Relaxed structures from a DFT study of an ordered monolayer of the amine C6H7N (R-NH2 → RNH2*, R = phenyl) on bare rutile GeO2(110)

They can include metastable forms, forms that only their symmetry keeps from distorting, and reference structures, such as a clean host or a free molecule. Many lattices were held, and may come from another functional. Learned potentials proposed many of the starting structures, and made any amorphous part.

A slab (18 C, 32 Ge, 21 H, 3 N and 64 O atoms), relaxed in rev-vdW-DF2 with the first 48 atoms held:
138
Lattice="-9.6114 8.4022 0 -4.6508 -3.3609 0 0 0 36" pbc="T T F"
O -6.474 -0.84 1
O -4.149 0.84 1
O -10.117 4.201 1
O -7.792 5.882 1
Ge -5.311 0 2.067
Ge -2.986 1.681 2.067
Ge -11.28 3.361 2.067
Ge -8.954 5.041 2.067
O -4.167 -1.585 2.162
O -1.841 0.096 2.162
O -6.456 1.584 2.163
O -10.135 1.776 2.162
O -4.131 3.264 2.163
O -7.81 3.457 2.162
O -12.424 4.944 2.163
O -10.099 6.625 2.163
Ge -2.327 -1.681 2.459
Ge -0.002 0 2.459
Ge -8.296 1.68 2.459
Ge -5.97 3.361 2.459
O -6.474 -0.841 3.44
O -4.149 0.84 3.44
O -10.117 4.2 3.44
O -7.792 5.881 3.44
O -2.328 -1.681 4.256
O -0.002 0 4.256
O -8.296 1.68 4.256
O -5.971 3.361 4.256
Ge -6.475 -0.841 5.282
Ge -4.149 0.84 5.282
Ge -10.118 4.201 5.282
Ge -7.792 5.881 5.282
O -4.598 -0.989 5.391
O -2.272 0.692 5.391
O -6.026 0.988 5.39
O -10.566 2.372 5.391
O -3.701 2.668 5.39
O -8.241 4.053 5.391
O -11.995 4.349 5.39
O -9.669 6.029 5.39
Ge -3.49 -2.521 5.512
Ge -1.165 -0.841 5.512
Ge -7.133 2.52 5.512
Ge -4.808 4.201 5.512
O -2.328 -1.681 6.677
O -0.002 -0.001 6.677
O -8.296 1.68 6.677
O -5.971 3.36 6.677
O -6.464 -0.856 7.282
O -4.136 0.822 7.278
O -10.111 4.191 7.291
O -7.784 5.87 7.29
Ge -5.319 -0.015 8.473
O -6.415 1.531 8.546
Ge -2.97 1.682 8.475
O -4.092 3.209 8.547
Ge -11.29 3.345 8.487
Ge -8.936 5.046 8.486
O -4.196 -1.548 8.605
O -1.868 0.135 8.604
O -10.164 1.818 8.591
O -7.839 3.498 8.59
O -12.39 4.89 8.561
O -10.058 6.576 8.56
Ge -8.286 1.668 8.658
Ge -5.965 3.353 8.662
Ge -11.929 6.708 8.668
Ge -9.606 8.391 8.684
O -4.157 0.847 9.691
O -10.133 4.225 9.709
O -6.478 -0.833 9.78
O -7.799 5.889 9.802
O -8.246 1.623 10.523
O -5.945 3.331 10.536
O -11.892 6.654 10.551
O -9.576 8.343 10.571
Ge -4.131 0.812 11.477
Ge -10.109 4.191 11.494
Ge -6.473 -0.859 11.719
O -2.309 0.672 11.741
O -10.525 2.408 11.745
O -4.58 -0.961 11.757
O -5.94 0.956 11.845
O -3.694 2.582 11.813
O -8.282 4.029 11.751
Ge -7.772 5.84 11.771
Ge -9.421 0.815 11.856
Ge -7.106 2.495 11.858
O -11.925 4.299 11.909
Ge -13.084 5.859 11.884
O -9.646 5.946 11.916
Ge -10.769 7.529 11.903
O -4.68 -3.325 13.043
O -2.347 -1.678 13.039
O -8.246 1.63 12.989
O -5.987 3.409 13.007
H -6.738 4.779 13.715
H -5.683 -1.862 13.83
N -6.307 -1.022 13.801
N -7.41 5.588 13.859
H -5.756 -0.199 14.084
H -11.525 3.068 14.112
H -8.752 3.252 14.219
H -2.971 0.056 14.354
C -2.79 2.192 14.688
C -3.372 0.935 14.873
H -12.324 6.161 14.899
C -8.873 3.978 15.03
C -8.277 5.243 14.967
H -7.445 0.92 15.229
C -7.902 -0.057 15.396
H -5.037 -2.952 15.529
C -4.418 0.8 15.794
N -12.083 6.021 15.883
H -4.824 -0.19 16.015
H -12.533 3.743 15.983
C -8.367 6.125 16.045
H -11.173 6.406 16.125
H -10.013 2.619 16.249
C -9.547 3.607 16.195
C -4.301 3.155 16.301
C -4.889 1.906 16.504
C -4.789 -2.655 16.554
C -3.448 -2.343 16.86
H -4.647 4.02 16.87
H -5.695 1.786 17.231
C -9.027 5.731 17.212
H -2.154 0.508 17.282
C -9.617 4.468 17.293
C -1.119 0.738 17.545
H -9.077 6.426 18.055
C -3.122 -2.051 18.202
H -10.143 4.161 18.2
H -11.7 6.592 18.461
C -5.442 -2.316 18.869
C -4.108 -2.041 19.186
H -1.565 1.065 19.639
H -3.829 -1.805 20.216

A slab (18 C, 32 Ge, 21 H, 3 N and 64 O atoms), relaxed in rev-vdW-DF2 with the first 48 atoms held:
138
Lattice="4.6508 3.3609 0 -7.286 10.0826 0 0 0 36" pbc="T T F"
O 0.502 4.201 1
O 2.828 5.882 1
O -3.141 9.242 1
O -0.815 10.923 1
Ge -0.66 3.361 2.067
Ge 1.665 5.041 2.067
Ge -4.303 8.402 2.067
Ge -1.978 10.083 2.067
O 0.484 1.776 2.162
O 2.809 3.457 2.162
O -1.805 4.944 2.163
O 0.52 6.625 2.163
O -3.159 6.818 2.162
O -0.833 8.498 2.162
O -5.448 9.986 2.163
O -3.123 11.666 2.163
Ge 2.324 1.68 2.459
Ge 4.649 3.361 2.459
Ge -1.319 6.722 2.459
Ge 1.006 8.402 2.459
O 0.502 4.2 3.44
O 2.827 5.881 3.44
O -3.141 9.242 3.44
O -0.816 10.922 3.44
O 2.323 1.68 4.256
O 4.649 3.361 4.256
O -1.32 6.722 4.256
O 1.006 8.402 4.256
Ge 0.502 4.2 5.282
Ge 2.827 5.881 5.282
Ge -3.141 9.242 5.282
Ge -0.816 10.922 5.282
O 0.053 2.372 5.391
O 2.378 4.053 5.391
O -1.375 4.349 5.39
O 0.95 6.029 5.39
O -3.59 7.413 5.391
O -1.264 9.094 5.391
O -5.018 9.39 5.39
O -2.693 11.07 5.39
Ge 1.161 0.84 5.512
Ge 3.486 2.52 5.512
Ge -2.482 5.881 5.512
Ge -0.157 7.562 5.512
O 2.323 1.68 6.677
O 4.649 3.36 6.677
O -1.32 6.721 6.677
O 1.006 8.402 6.677
O 0.506 4.194 7.293
O 2.832 5.877 7.293
O -3.135 9.227 7.283
O -0.806 10.906 7.278
Ge -0.671 3.346 8.492
Ge 1.682 5.047 8.488
Ge -4.292 8.403 8.476
Ge -1.99 10.067 8.472
O -3.086 11.613 8.549
O 0.452 1.818 8.585
O 2.779 3.5 8.584
O -1.771 4.894 8.569
O 0.556 6.575 8.565
O -3.189 6.856 8.601
O -0.865 8.535 8.599
O -5.413 9.931 8.552
Ge -1.315 6.712 8.678
Ge 1.012 8.389 8.674
Ge -4.957 11.753 8.656
Ge -2.634 13.437 8.659
O 0.492 4.222 9.713
O -0.827 10.922 9.691
O 2.82 5.891 9.807
O -3.146 9.244 9.782
O -4.928 11.717 10.52
O -2.623 13.417 10.533
O -1.292 6.677 10.567
O 1.04 8.338 10.559
Ge 0.517 4.191 11.499
Ge -0.812 10.895 11.477
O 0.09 2.41 11.744
O -3.643 7.392 11.748
Ge -3.153 9.221 11.72
Ge -1.794 2.508 11.78
O 2.337 4.043 11.778
O -1.253 9.125 11.784
O -5.027 9.305 11.798
O -2.62 11.035 11.833
Ge -3.783 12.576 11.85
O -1.296 4.318 11.898
Ge -2.483 5.849 11.893
O 0.961 5.947 11.922
Ge -0.148 7.542 11.894
Ge -6.106 10.895 11.855
O 4.611 3.403 13.006
O -1.39 6.787 13.038
O 1.018 8.367 13.045
O -4.91 11.698 12.977
H 3.564 4.618 13.762
N -3.03 9.067 13.808
N 3.042 5.53 13.879
H -2.407 8.229 13.853
H 1.068 2.592 14.099
H -2.485 9.893 14.095
H 2.083 5.329 14.195
H -4.387 6.796 14.347
C -4.186 8.934 14.671
C -0.928 2.957 14.894
C 0.466 3.068 14.878
H -0.84 6.877 14.877
C -4.784 7.683 14.859
H 0.455 7.895 15.208
H -4.184 11.026 15.186
C -4.652 10.056 15.357
N -0.243 7.27 15.612
C -1.19 10.93 15.77
C 1.117 3.703 15.941
H 2.211 3.744 15.947
C -1.658 3.472 15.969
H 1.91 6.69 16.004
H -1.606 9.946 16.002
C -5.725 9.933 16.239
H -2.79 6.879 16.261
C -1.667 12.05 16.454
C -0.848 7.653 16.801
H -6.086 10.819 16.768
C -0.995 4.116 17.016
C 0.394 4.241 17.006
C -2.211 7.393 17.033
H -2.486 11.94 17.17
H -3.705 5.142 17.664
H 0.907 4.745 17.828
C -0.116 8.298 17.817
H -1.57 4.514 17.855
C -2.833 7.82 18.205
H -3.903 7.642 18.332
C -0.739 8.701 18.996
C -2.105 8.481 19.198
H -0.147 9.199 19.768
H -2.592 8.814 20.116

A slab (18 C, 32 Ge, 21 H, 3 N and 64 O atoms), relaxed in rev-vdW-DF2 with the first 48 atoms held:
138
Lattice="1.0078 8.4022 0 -8.2938 1.6804 0 0 0 36" pbc="T T F"
O -4.149 0.84 1
O -1.823 2.521 1
O 0.502 4.201 1
O -5.466 7.562 1
Ge -2.986 1.681 2.067
Ge -0.66 3.361 2.067
Ge -6.629 6.722 2.067
Ge -4.303 8.402 2.067
O -6.456 1.584 2.163
O -4.131 3.264 2.163
O -7.81 3.457 2.162
O -1.805 4.944 2.163
O -5.484 5.137 2.162
O 0.52 6.625 2.163
O -3.159 6.818 2.162
O -0.833 8.498 2.162
Ge -0.002 0 2.459
Ge -5.97 3.361 2.459
Ge -3.645 5.041 2.459
Ge -1.319 6.722 2.459
O -1.823 2.52 3.44
O 0.502 4.2 3.44
O -5.466 7.561 3.44
O -3.141 9.242 3.44
O -0.002 0 4.256
O -5.971 3.361 4.256
O -3.645 5.041 4.256
O -1.32 6.722 4.256
Ge -1.824 2.52 5.282
Ge 0.501 4.2 5.282
Ge -5.467 7.561 5.282
Ge -3.141 9.242 5.282
O -2.272 0.692 5.391
O 0.053 2.372 5.391
O -3.701 2.668 5.39
O -1.375 4.349 5.39
O -5.915 5.733 5.391
O -3.59 7.413 5.391
O -7.344 7.71 5.39
O -5.018 9.39 5.39
Ge -7.133 2.52 5.512
Ge -4.808 4.201 5.512
Ge -2.482 5.881 5.512
Ge -0.157 7.562 5.512
O -5.971 3.36 6.677
O -3.645 5.041 6.677
O -1.32 6.721 6.677
O 1.006 8.402 6.677
O -4.156 0.863 7.314
O -1.855 2.525 7.296
O 0.482 4.21 7.258
O -5.461 7.59 7.277
Ge -6.626 6.735 8.42
Ge -2.996 1.686 8.545
Ge -0.689 3.354 8.46
O -7.852 3.511 8.543
O -5.525 5.194 8.537
Ge -4.296 8.42 8.51
O -6.433 1.545 8.605
O -4.106 3.23 8.611
O -1.78 4.908 8.597
O 0.547 6.586 8.589
O -3.201 6.872 8.551
O -0.873 8.553 8.551
Ge -0.015 0.013 8.668
Ge -5.98 3.372 8.661
Ge -3.655 5.054 8.67
Ge -1.332 6.739 8.668
O -7.773 5.874 9.665
O -5.475 7.537 9.736
O -1.804 2.518 9.784
O -3.138 9.223 9.803
O -0.061 0.057 10.544
O -6.022 3.418 10.535
O -3.698 5.112 10.547
O -1.373 6.8 10.54
Ge 0.481 4.233 11.447
Ge -5.502 7.584 11.577
Ge -4.177 0.878 11.719
Ge -1.824 2.581 11.703
O -3.707 2.685 11.708
O -1.335 4.401 11.678
O -5.058 9.377 11.706
O 0.048 2.474 11.828
O -5.993 5.781 11.85
O -7.365 7.689 11.752
O -2.322 0.772 11.891
Ge -7.174 2.545 11.857
Ge -4.834 4.211 11.854
Ge -2.51 5.921 11.873
O -3.673 7.462 11.879
Ge -0.21 7.61 11.881
O -5.97 3.331 13.014
O -3.646 5.011 13.02
O -1.346 6.739 13.02
O 0.992 8.404 13.02
H -2.741 3.542 13.747
H -5.282 1.837 13.763
N -1.949 2.859 13.753
N -4.629 1.026 13.88
H -6.247 6.439 13.944
H -4.179 8.566 13.937
H -6.857 8.012 14.02
H -2.289 1.948 14.088
N -6.03 7.419 14.151
H 0.168 1.492 14.657
C -0.966 3.322 14.712
H -1.72 7.801 14.885
H -1.94 5.235 14.954
C -3.891 1.204 15.109
C 0.042 2.46 15.148
C -1.156 4.568 15.318
H -4.302 5.755 15.273
H -4.873 3.082 15.516
C -5.489 7.544 15.46
C -1.927 8.67 15.52
C -4.138 2.353 15.873
C -4.589 6.581 15.934
H -6.533 9.388 15.871
C -7.462 4.517 16.236
C -5.842 8.634 16.264
C -0.361 4.928 16.405
H -6.685 3.837 16.597
C -2.237 0.495 16.71
C -7.672 5.737 16.88
H -0.521 5.893 16.893
H -0.472 8.178 17.032
C -3.434 2.562 17.057
C -4.076 6.696 17.225
C -2.485 1.63 17.484
H -3.628 3.46 17.649
H -3.367 5.948 17.591
C -5.32 8.74 17.553
H -7.054 6.023 17.735
C -4.443 7.769 18.043
H -5.598 9.592 18.179
H -1.925 1.799 18.406
H -4.033 7.859 19.051

A slab (18 C, 32 Ge, 21 H, 3 N and 64 O atoms), relaxed in rev-vdW-DF2 with the first 48 atoms held:
138
Lattice="9.3017 6.7217 0 -3.643 5.0413 0 0 0 36" pbc="T T F"
O 0.502 4.201 1
O 2.828 5.882 1
O 5.153 7.562 1
O 7.479 9.242 1
Ge -0.661 3.361 2.067
Ge 1.665 5.041 2.067
Ge 3.99 6.722 2.067
Ge 6.316 8.402 2.067
O 0.484 1.776 2.162
O 2.809 3.457 2.162
O -1.805 4.944 2.163
O 5.135 5.137 2.162
O 0.52 6.625 2.163
O 7.46 6.818 2.162
O 2.846 8.305 2.163
O 5.171 9.986 2.163
Ge 2.324 1.68 2.459
Ge 4.649 3.361 2.459
Ge 6.975 5.041 2.459
Ge 9.3 6.722 2.459
O 0.502 4.2 3.44
O 2.827 5.881 3.44
O 5.153 7.561 3.44
O 7.478 9.242 3.44
O 2.323 1.68 4.256
O 4.649 3.361 4.256
O 6.974 5.041 4.256
O 9.299 6.722 4.256
Ge 0.501 4.2 5.282
Ge 2.827 5.881 5.282
Ge 5.152 7.561 5.282
Ge 7.478 9.242 5.282
O 0.053 2.372 5.391
O 2.378 4.053 5.391
O -1.375 4.349 5.39
O 4.704 5.733 5.391
O 0.95 6.029 5.39
O 7.029 7.413 5.391
O 3.276 7.71 5.39
O 5.601 9.39 5.39
Ge 1.161 0.84 5.512
Ge 3.486 2.52 5.512
Ge 5.811 4.201 5.512
Ge 8.137 5.881 5.512
O 2.323 1.68 6.677
O 4.649 3.36 6.677
O 6.974 5.041 6.677
O 9.3 6.721 6.677
O 0.495 4.216 7.283
O 2.817 5.893 7.291
O 5.139 7.574 7.284
O 7.468 9.254 7.279
O 0.451 1.833 8.548
Ge -0.65 3.377 8.477
Ge 1.646 5.036 8.488
Ge 3.997 6.736 8.484
O 7.415 6.867 8.548
Ge 6.295 8.398 8.475
O 2.771 3.508 8.559
O -1.776 4.905 8.588
O 5.097 5.19 8.555
O 0.55 6.588 8.598
O 2.873 8.267 8.601
O 5.194 9.944 8.594
Ge 2.317 1.689 8.676
Ge 4.64 3.372 8.663
Ge 6.964 5.052 8.678
Ge 9.29 6.734 8.652
O 2.84 5.868 9.714
O 7.488 9.224 9.687
O 0.507 4.2 9.789
O 5.153 7.547 9.791
O 4.613 3.417 10.548
O 9.256 6.781 10.516
O 2.298 1.722 10.55
O 6.926 5.097 10.559
Ge -1.838 2.542 11.47
Ge 2.813 5.897 11.5
O -1.409 4.316 11.733
Ge 5.125 7.593 11.744
O 5.633 9.416 11.707
O -0.018 2.406 11.82
Ge 0.475 4.212 11.759
O 0.993 6.039 11.789
O 3.244 7.681 11.773
Ge 1.132 0.856 11.868
Ge 3.48 2.548 11.875
O 2.364 4.13 11.869
Ge 5.784 4.223 11.892
O 4.63 5.786 11.919
Ge 8.129 5.928 11.858
O 7.004 7.503 11.866
O 4.647 3.363 13.042
O -1.304 6.701 13.008
O 9.284 6.734 13.003
O 3.356 10.075 13.016
H 4.442 8.877 13.74
N 0.336 4.377 13.832
N 5.081 8.046 13.836
H -0.09 5.325 13.873
H 6.03 8.421 13.981
H 1.314 4.401 14.222
H 3.639 4.117 14.513
H -2.225 4.726 14.607
C -0.444 3.491 14.679
H 1.16 2.07 14.894
C -1.742 3.854 15.049
H 6.489 6.074 14.969
H 0.46 6.956 15.024
C 4.729 7.315 15.032
C 0.16 2.356 15.223
N 2.962 4.273 15.278
H 2.878 8.404 15.298
H 3.016 5.228 15.639
C 5.62 6.377 15.561
C 3.583 7.693 15.74
C -0.009 7.091 16.002
C 6.888 9.822 16.014
C -0.51 1.626 16.203
C 3.054 3.297 16.287
H 5.878 10.114 16.314
C 7.513 8.727 16.617
H -0.013 0.767 16.66
H 0.387 5.092 16.693
C 5.4 5.875 16.843
C -0.033 6.066 16.946
C 3.376 7.186 17.028
H 6.106 5.158 17.27
H 6.999 8.17 17.402
C 2.516 3.508 17.569
C 4.299 6.301 17.592
H 2.486 7.487 17.586
H 2.081 4.477 17.82
C -0.595 6.269 18.209
C 2.517 2.484 18.516
H 4.147 5.922 18.604
H -0.616 5.46 18.942
H 2.085 2.67 19.502

A slab (12 C, 24 Ge, 14 H, 2 N and 48 O atoms), relaxed in rev-vdW-DF2 with the first 36 atoms held:
100
Lattice="-8.2938 1.6804 0 1.3176 -6.7217 0 0 0 36" pbc="T T F"
O -0.506 -4.201 1
O -6.474 -0.84 1
O -4.149 0.84 1
Ge -1.668 -5.041 2.067
Ge 0.657 -3.361 2.067
Ge -5.311 0 2.067
O -5.138 -5.138 2.163
O -2.813 -3.458 2.163
O -6.492 -3.265 2.162
O -0.488 -1.777 2.163
O -4.167 -1.585 2.162
O -1.841 0.096 2.162
Ge -4.652 -3.361 2.459
Ge -2.327 -1.681 2.459
Ge -0.002 0 2.459
O -0.506 -4.202 3.44
O -6.474 -0.841 3.44
O -4.149 0.84 3.44
O -4.653 -3.361 4.256
O -2.328 -1.681 4.256
O -0.002 0 4.256
Ge -0.506 -4.202 5.282
Ge -6.475 -0.841 5.282
Ge -4.149 0.84 5.282
O -0.955 -6.03 5.391
O -2.383 -4.053 5.39
O -6.923 -2.669 5.391
O -0.058 -2.373 5.39
O -4.598 -0.989 5.391
O -6.026 0.988 5.39
Ge -5.816 -4.201 5.512
Ge -3.49 -2.521 5.512
Ge -1.165 -0.841 5.512
O -4.653 -3.361 6.677
O -2.328 -1.681 6.677
O -0.002 -0.001 6.677
O -2.805 -5.88 7.294
O -0.513 -4.226 7.297
O -6.469 -0.854 7.262
Ge -5.294 0.005 8.442
O -5.101 -5.19 8.546
Ge -1.662 -5.046 8.546
Ge 0.643 -3.38 8.457
O -2.775 -3.51 8.562
O -6.522 -3.224 8.587
O -0.452 -1.83 8.555
O -4.196 -1.544 8.587
O -1.872 0.133 8.603
Ge -4.644 -3.373 8.662
Ge -2.321 -1.692 8.673
Ge -8.291 1.672 8.664
O -6.48 -0.824 9.666
O -0.502 -4.185 9.792
O -4.169 0.837 9.779
O -4.61 -3.42 10.534
O -2.301 -1.733 10.55
O -8.272 1.647 10.539
Ge -6.464 -0.855 11.445
Ge -0.467 -4.21 11.718
O -6.879 -2.627 11.702
Ge -4.137 0.809 11.672
O -0.97 -6.035 11.759
O 0.02 -2.395 11.832
O -4.641 -1.008 11.754
O -6.025 0.903 11.82
Ge -5.805 -4.213 11.857
O -2.34 -4.119 11.877
Ge -3.472 -2.57 11.879
Ge -1.162 -0.859 11.867
O 1.28 -6.67 13.014
O -4.639 -3.409 13.015
O -2.338 -1.686 13.023
H 0.139 -5.38 13.791
N -0.243 -4.407 13.793
H -4.345 -0.538 13.933
H -5.451 0.722 13.933
N -4.452 0.484 13.97
H -1.207 -4.415 14.151
H -0.744 -1.895 14.572
C 0.567 -3.599 14.68
H -6.261 -3.48 14.949
C 0.148 -2.317 15.04
H -3.653 -3.873 15.061
C -2.551 -5.724 15.169
C -6.584 -2.484 15.257
H -2.621 -0.737 15.451
C -2.925 -4.456 15.636
C -2.91 0.239 15.852
C -7.427 0.074 16.003
C -5.882 -1.77 16.228
H -7.752 1.081 16.279
C -6.308 -0.496 16.616
H -5.001 -2.219 16.694
C -2.335 -3.96 16.802
C -1.015 -5.972 17.014
H -2.614 -2.968 17.166
H -5.755 0.058 17.378
C -1.386 -4.714 17.497
H -1.585 0.158 17.549
H -0.924 -4.315 18.402

A slab (12 C, 24 Ge, 14 H, 2 N and 48 O atoms), relaxed in rev-vdW-DF2 with the first 36 atoms held:
100
Lattice="6.9763 5.0413 0 -3.643 5.0413 0 0 0 36" pbc="T T F"
O 0.502 4.201 1
O 2.828 5.882 1
O 5.153 7.562 1
Ge -0.66 3.361 2.067
Ge 1.665 5.041 2.067
Ge 3.99 6.722 2.067
O 0.484 1.776 2.162
O 2.809 3.457 2.162
O -1.805 4.944 2.163
O 5.135 5.137 2.162
O 0.52 6.625 2.163
O 2.846 8.305 2.163
Ge 2.324 1.68 2.459
Ge 4.649 3.361 2.459
Ge 6.975 5.041 2.459
O 0.502 4.2 3.44
O 2.827 5.881 3.44
O 5.153 7.561 3.44
O 2.323 1.68 4.256
O 4.649 3.361 4.256
O 6.974 5.041 4.256
Ge 0.502 4.2 5.282
Ge 2.827 5.881 5.282
Ge 5.152 7.561 5.282
O 0.053 2.372 5.391
O 2.378 4.053 5.391
O -1.375 4.349 5.39
O 4.704 5.733 5.391
O 0.95 6.029 5.39
O 3.276 7.71 5.39
Ge 1.161 0.84 5.512
Ge 3.486 2.52 5.512
Ge 5.811 4.201 5.512
O 2.323 1.68 6.677
O 4.649 3.36 6.677
O 6.974 5.041 6.677
O -1.818 2.551 7.296
O 0.471 4.206 7.299
O 2.814 5.896 7.266
Ge 4 6.741 8.448
Ge -0.666 3.369 8.546
O 2.765 3.509 8.541
Ge 1.641 5.036 8.457
O 5.097 5.195 8.535
O 0.444 1.83 8.565
O -1.782 4.909 8.617
O 0.545 6.586 8.596
O 2.874 8.269 8.592
Ge 2.313 1.693 8.675
Ge 4.638 3.375 8.653
Ge 6.962 5.055 8.671
O 2.844 5.865 9.67
O 0.518 4.197 9.79
O 5.148 7.539 9.783
O 4.597 3.434 10.522
O 2.279 1.745 10.555
O 6.91 5.101 10.552
Ge 2.807 5.907 11.45
Ge 0.497 4.246 11.709
O -1.39 4.352 11.73
O 0.99 6.068 11.699
Ge 5.122 7.594 11.685
O 3.238 7.689 11.712
O 2.364 4.143 11.836
Ge 1.123 0.864 11.865
O -0.001 2.427 11.9
Ge 3.471 2.56 11.867
Ge 5.76 4.225 11.867
O 4.615 5.789 11.874
O 4.636 3.37 13.015
O -1.305 6.689 13.019
O 3.317 10.056 13.023
N 0.352 4.505 13.775
H -0.377 5.261 13.76
H 3.991 8.543 13.815
N 4.613 7.712 13.946
H 4.033 6.865 13.969
H -0.078 3.628 14.092
C 1.393 4.858 14.716
H 0.897 6.97 14.69
H 2.119 2.838 14.879
H 6.161 5.837 15.051
C 1.502 6.184 15.148
C -1.653 2.774 15.191
C 2.2 3.859 15.261
H -2.323 4.796 15.535
C -0.894 1.699 15.664
C -1.744 3.959 15.936
C 2.406 6.495 16.167
C 3.096 4.184 16.279
H 2.49 7.53 16.512
H 3.72 3.399 16.715
C 3.192 5.497 16.747
C -0.252 1.81 16.9
C -1.075 4.065 17.155
H 0.32 0.963 17.286
C -0.338 2.986 17.648
H 3.888 5.746 17.55
H -1.128 4.998 17.722
H 0.179 3.067 18.606

A slab (12 C, 24 Ge, 14 H, 2 N and 48 O atoms), relaxed in rev-vdW-DF2 with the first 36 atoms held:
100
Lattice="6.9763 5.0413 0 -3.643 5.0413 0 0 0 36" pbc="T T F"
O 0.502 4.201 1
O 2.828 5.882 1
O 5.153 7.562 1
Ge -0.66 3.361 2.067
Ge 1.665 5.041 2.067
Ge 3.99 6.722 2.067
O 0.484 1.776 2.162
O 2.809 3.457 2.162
O -1.805 4.944 2.163
O 5.135 5.137 2.162
O 0.52 6.625 2.163
O 2.846 8.305 2.163
Ge 2.324 1.68 2.459
Ge 4.649 3.361 2.459
Ge 6.975 5.041 2.459
O 0.502 4.2 3.44
O 2.827 5.881 3.44
O 5.153 7.561 3.44
O 2.323 1.68 4.256
O 4.649 3.361 4.256
O 6.974 5.041 4.256
Ge 0.502 4.2 5.282
Ge 2.827 5.881 5.282
Ge 5.152 7.561 5.282
O 0.053 2.372 5.391
O 2.378 4.053 5.391
O -1.375 4.349 5.39
O 4.704 5.733 5.391
O 0.95 6.029 5.39
O 3.276 7.71 5.39
Ge 1.161 0.84 5.512
Ge 3.486 2.52 5.512
Ge 5.811 4.201 5.512
O 2.323 1.68 6.677
O 4.649 3.36 6.677
O 6.974 5.041 6.677
O 0.524 4.206 7.275
O 2.832 5.873 7.3
O 5.141 7.541 7.276
Ge -0.66 3.358 8.412
O -1.768 4.893 8.544
Ge 1.686 5.051 8.508
Ge 3.974 6.704 8.509
O 0.45 1.822 8.574
O 2.778 3.498 8.595
O 5.105 5.18 8.592
O 0.555 6.575 8.573
O 2.881 8.255 8.569
Ge -3.639 5.035 8.669
Ge -1.318 6.714 8.667
Ge 1.011 8.396 8.68
O -1.813 2.544 9.711
O 0.476 4.195 9.708
O 2.825 5.885 9.808
O -3.608 5.015 10.541
O -1.317 6.677 10.545
O 1.028 8.372 10.554
Ge -1.814 2.515 11.514
Ge 0.504 4.189 11.508
O 0.025 2.407 11.837
O 2.323 4.037 11.758
O 4.738 5.777 11.759
Ge 2.848 5.864 11.788
O 0.957 5.96 11.836
O -1.329 4.289 11.885
Ge -2.488 5.868 11.916
Ge -0.164 7.533 11.866
O 3.342 7.677 11.856
Ge 2.191 9.232 11.884
O 2.315 1.684 13.03
O 4.614 3.377 13.008
O 3.337 10.066 13.026
H 3.465 4.663 13.82
N 2.956 5.575 13.841
H 1.97 5.394 14.152
H -0.547 5.454 14.195
H 5.491 5.315 14.688
C 3.656 6.471 14.747
N 0.133 4.951 14.789
H -0.106 3.96 14.875
H 1.994 7.825 14.945
C 4.969 6.169 15.121
C 3.005 7.586 15.275
H 2.998 2.376 15.426
C 0.309 5.582 16.041
C -1.358 1.938 16.057
C -0.114 6.908 16.237
C 3.656 8.376 16.22
H -0.334 1.691 16.354
C -2.017 3.032 16.623
H 3.134 9.232 16.652
H 1.305 3.884 16.932
C 0.984 4.92 17.078
H -1.516 3.652 17.369
C 0.171 7.561 17.436
H 3.512 3.563 17.564
C 1.246 5.576 18.28
C 0.853 6.904 18.463
H 1.769 5.045 19.079
H 1.074 7.421 19.398

A slab (6 C, 16 Ge, 7 H, 1 N and 32 O atoms), relaxed in rev-vdW-DF2 with the first 24 atoms held:
62
Lattice="-5.9684 3.3609 0 -4.6508 -3.3609 0 0 0 36" pbc="T T F"
O -6.474 -0.84 1
O -4.149 0.84 1
Ge -5.311 0 2.067
Ge -2.986 1.681 2.067
O -4.167 -1.585 2.162
O -8.781 -0.097 2.163
O -1.841 0.096 2.162
O -6.456 1.584 2.163
Ge -2.327 -1.681 2.459
Ge -0.002 0 2.459
O -6.474 -0.841 3.44
O -4.149 0.84 3.44
O -2.328 -1.681 4.256
O -0.002 0 4.256
Ge -6.475 -0.841 5.282
Ge -4.149 0.84 5.282
O -4.598 -0.989 5.391
O -8.351 -0.693 5.39
O -2.272 0.692 5.391
O -6.026 0.988 5.39
Ge -3.49 -2.521 5.512
Ge -1.165 -0.841 5.512
O -2.328 -1.681 6.677
O -0.002 -0.001 6.677
O -6.466 -0.853 7.287
O -4.14 0.826 7.283
Ge -7.621 -1.679 8.479
Ge -5.32 -0.016 8.48
O -4.197 -1.546 8.594
O -8.744 -0.151 8.555
O -1.87 0.135 8.594
O -6.418 1.529 8.555
Ge -8.288 1.667 8.667
Ge -5.964 3.351 8.669
O -4.156 0.853 9.7
O -6.481 -0.836 9.793
O -8.258 1.62 10.539
O -5.944 3.32 10.548
Ge -4.133 0.818 11.486
Ge -6.452 -0.857 11.742
O -4.566 -0.956 11.755
O -2.313 0.675 11.77
O -8.343 -0.784 11.884
Ge -9.446 0.813 11.877
O -5.947 0.952 11.852
Ge -7.122 2.488 11.874
O -4.705 -3.306 13.023
O -8.265 1.623 13.008
H -5.874 -2.042 13.839
N -6.322 -1.097 13.852
H -7.293 -1.173 14.183
H -3.846 -1.535 14.741
C -5.554 -0.209 14.701
H -7.089 1.302 14.775
C -4.265 -0.589 15.086
C -6.094 1.009 15.122
C -3.51 0.265 15.892
C -5.328 1.855 15.923
H -2.503 -0.036 16.195
H -5.74 2.818 16.235
C -4.036 1.49 16.313
H -8.094 -1.205 16.945
